Computed values

r²SCAN gives Cl5CuNa4 in C2/m, No. 12 a hole self-trapping energy of 1.64 eV and a depth of the self-trapped hole's level of 2.67 eV.

r²SCAN predicts that LiTaWO6 in R3 has a hole self-trapping energy of 0.69 eV and a depth of the self-trapped hole's level of 1.90 eV.

r²SCAN gives Nd2O2S in P-3m1, No. 164 a hole self-trapping energy of 0.01 eV and a depth of the self-trapped hole's level of 0.64 eV.

r²SCAN+rVV10 predicts that B2O3 in Cmcm, No. 63 has a hole self-trapping energy of 0.69 eV and a depth of the self-trapped hole's level of 2.04 eV.

r²SCAN predicts that MgO13Sn3Zr3 in P63, No. 173 has a hole self-trapping energy of 0.79 eV and a depth of the self-trapped hole's level of 2.03 eV.

r²SCAN predicts that Cs2Se4Si in C2/m, No. 12 has a hole self-trapping energy of 0.25 eV and a depth of the self-trapped hole's level of 0.78 eV.

r²SCAN gives calcium bromapatite (BrCa5O12P3) a hole self-trapping energy of 0.56 eV and a depth of the self-trapped hole's level of 1.81 eV.

r²SCAN predicts that O3ScY in R-3, No. 148 has a hole self-trapping energy of 0.53 eV and a depth of the self-trapped hole's level of 1.50 eV.

r²SCAN gives Ca3Mo2O9 in Pnma, No. 62 a hole self-trapping energy of 0.56 eV and a depth of the self-trapped hole's level of 1.30 eV.

r²SCAN+rVV10 gives Na3Zn4InF12 in R3 a hole self-trapping energy of 1.62 eV and a depth of the self-trapped hole's level of 3.19 eV.

r²SCAN gives BaO6PbZr2 in R3, No. 146 a hole self-trapping energy of 0.54 eV and a depth of the self-trapped hole's level of 1.38 eV.

r²SCAN predicts that CaK4S6Si2 in C2, No. 5 has a hole self-trapping energy of 0.53 eV and a depth of the self-trapped hole's level of 1.31 eV.

r²SCAN gives OSr in P63/mmc, No. 194 a hole self-trapping energy of 0.53 eV and a depth of the self-trapped hole's level of 1.68 eV.

r²SCAN+rVV10 predicts that α-ClCs in Pm-3m, No. 221 has a hole self-trapping energy of 0.84 eV, a depth of the self-trapped hole's level of 2.67 eV and a hole hopping barrier of 0.32 eV.

r²SCAN+rVV10 gives CsH2RbSSe in P21, No. 4 a hole self-trapping energy of 0.85 eV and a depth of the self-trapped hole's level of 2.27 eV.

r²SCAN gives Ba5Nb2O11 in Cmcm, No. 63 a hole self-trapping energy of 1.07 eV and a depth of the self-trapped hole's level of 2.14 eV.